Computed values

We ran DFT-PBEsol on a (101) film of Sc5Cu4Al (about 13 Å thick ({510} on the underlying cubic axes)) and found that its calculated band gap is 0.00 eV.
When beta-CrRbCl3(100) (film thickness 18.0 Å) is calculated with DFT-PBEsol (remark: not the ground state), the calculated band gap is 0.19 eV.
When Al3AgLa3Ge2(10-10) (P-62m, No. 189) (film thickness 18.9 Å) is calculated with DFT (LDA), the calculated band gap is 0.00 eV.
When AlTa(10-10) (P63/mmc, No. 194) (film thickness 12.6 Å) is calculated with DFT-HSE06, the calculated band gap is 0.00 eV. In experiments on bulk AlTa (phase not stated), the band gap is 0 eV (metallic, no gap).
We ran DFT-HSE06 on a (10-10) film of Ba2LaAg6 (about 7 Å thick ({11-20} on the underlying hexagonal axes), with Au for the outermost Ag) and found that its calculated band gap is 0.00 eV.
When BiCuTlCl6 (C2, No. 5) is calculated with DFT-HSE06, the calculated band gap is 2.30 eV.
When the (110) surface of In2GeS (I-42d) (6.3 Å film) is calculated with DFT-HSE06, the calculated band gap is 1.02 eV.
When a slab model of the (100) surface of AuSrP (approximately 8 Å thick, indexed in the ordered unit cell, with Hg on the outermost Au sites) is calculated with DFT-r2SCAN, the calculated band gap is 0.00 eV.
When the (100) surface of SrZn2AlSi (I4mm) (10.6 Å film) is calculated with DFT (LDA), the calculated band gap is 0.00 eV.
We ran DFT-HSE06 on ZnHgS2(010) (Pmc21, No. 26) (film thickness 6.9 Å) and found that its calculated band gap is 2.29 eV.
We ran DFT-HSE06 on AlGaTe3 (Cc, No. 9) and found that its calculated band gap is 1.42 eV.
We ran DFT-r2SCAN on GaScO3(001) (C2/c, No. 15) (film thickness 7.9 Å) and found that its calculated band gap is 3.60 eV.
We ran r2SCAN+rVV10 on Al5Ni4Ru(100) (C2/m, No. 12) (film thickness 11.8 Å) and found that its calculated band gap is 0.00 eV.
We ran DFT-HSE06 on the (10-10) surface of LaRu2NiGa4 (R-3m) (6.0 Å film) and found that its calculated band gap is 0.00 eV.
We ran r2SCAN+rVV10 on V3TeSe (Cmcm) and found that its calculated band gap is 0.00 eV.
When In4Y2O9 (Cm, No. 8) is calculated with DFT-r2SCAN, the calculated band gap is 2.17 eV.